trigonal ordered W0.5Mo0.5Se0.25Te1.75 [P3m1, no. 156], -1% uniaxial strain along [1-100] by r²SCAN+rVV10 → volume per atom 25 Å³ per atom
orthorhombic AuAg5La4 [Amm2, no. 38] by HSE → calculated band-gap energy 0.0 eV